r2SCAN+rVV10 gives tetragonal Hf₀.₅Zr₀.₅O₂:Ga,P (P42/nmc, 9.38% Ga and 9.38% P relative to all cations) (zero pressure, one Hf₁₃Zr₁₃Ga₃P₃O₆₄ SQS) (remark: the tetragonal cell is distorted, and is tetragonal only on average) a Born effective charge Z* of Ga (average) of 3.38 e, a Born effective charge Z* of Hf (average) of 5.22 e, a Born effective charge Z* of Zr (average) of 5.31 e, a Born effective charge Z* of P (average) of 4.11 e and a Born effective charge Z* of O (average) of -2.49 e.
r2SCAN+rVV10 predicts that polar Pca2₁ ZrO₂ containing Ga on 12.5% of cation sites together with compensating O-site vacancies on 3.12% of O sites (film orientation (111), 0% biaxial strain, Zr₂₈Ga₄O₆₂ simulation cell, one quasi-random structure) (remark: the polar phase is strongly distorted) has a Born effective charge Z* of Ga (average) of 3.44 e, a Born effective charge Z* of Zr (average) of 5.29 e and a Born effective charge Z* of O (average) of -2.61 e.